r2SCAN+rVV10 gives tetrakis(dimethylamido)hafnium adsorbed on a full inhibitor layer of trichloro(propyl)silane (bound by Si(nPr)Cl3 + H* → SiC3H7Cl2* + HCl; 2.6 per nm²), less one molecule per cell, on amorphous Si3N4 with 4.3 NH2 and 4.3 NH per nm² (1.16 nm² cell) (remark: a better pose may have been missed; one patch of a glass that a learned potential made; the slab has a lower form) a minimum Hf(molecule)–Cl(inhibitor) distance of 3.64 Å, a Hf height of the precursor above the pristine layer's top heavy atom of 2.7 Å and a sum of the Bader net atomic charges over the adsorbed molecule of 0.01 e.